Within GGA-PBEsol, hexagonal cobalt(01-12) (No. 194) (16.0 Å slab, relaxed in the 1×1 cell, cut between atomic planes 0.97 Å apart, for the Co atom 1.84 Å below the outermost atom) is found to have a vertical shift from the bulk lattice site (positive towards the vacuum) of -0.01 Å, a magnitude of the lateral shift from the unrelaxed bulk position of 0.00 Å, a Bader effective charge Q of 0.01 e, a closest Co–Co separation of 2.351 Å and a site-resolved magnetic moment of 1.64 μB.